DFT results

At the PBEsol level, BaY2O2 in I4/mmm shows a formation energy of -2.35 eV/atom. At the mBEEF level, RbGaPH in P6₃mc shows a formation energy of -0.44 eV/atom.